{"compound": "alpha-quartz GeO2", "space_group": "P3_121", "system": "H in an interstitial position, charge 0, spin 1/2, about C1 symmetry", "method": "r2SCAN on HSE06 geometries", "remark": "this charge is never the stable one", "total spin population on the Ge atoms [electrons]": 0.50, "total spin population on the H atoms [electrons]": 0.02, "total spin population on the O atoms [electrons]": 0.48}
{"compound": "quartz (O2Si)", "space_group": "P3_221", "system": "substitutional Ge on the Si site complexed with a vacant O site, charge +1, spin 1/2, about C1 symmetry", "method": "hybrid DFT (HSE06)", "remark": "this charge is never the stable one", "total spin population on the Ge atoms [electrons]": 0.65, "total spin population on the O atoms [electrons]": 0.33, "total spin population on the Si atoms [electrons]": 0.02}
{"compound": "zinc-blende Si0.5Ge0.5", "system": "vacant Si site, an ordered alloy, charge -3, spin 1/2, about C2v symmetry", "method": "hybrid DFT (HSE06)", "total spin population on the Ge atoms [electrons]": 0.61, "total spin population on the Si atoms [electrons]": 0.39}
{"compound": "diamond cubic Si", "space_group": "Fd-3m", "system": "substitutional Ge complexed with H in an interstitial position, charge 0, spin 1/2, about C3v symmetry", "method": "r2SCAN on HSE06 geometries", "remark": "this charge is never the stable one; probably depends on the cell's size", "total spin population on the Ge atoms [electrons]": 0.15, "total spin population on the H atoms [electrons]": 0.06, "total spin population on the Si atoms [electrons]": 0.79}